[r²SCAN+rVV10] Y- and W-codoped o-Hf0.5Zr0.5O2 (Pca2₁), Y at 6.25% and W at 3.12% of the cation sublattice, no applied stress, one SQS realization with cell contents Zr15Hf14Y2WO64: effective coordination number of Y = 6.7, mean bond length of Y = 2.260 Å, effective coordination number of Hf = 6.7, mean bond length of Hf = 2.132 Å, effective coordination number of Zr = 6.7, mean bond length of Zr = 2.145 Å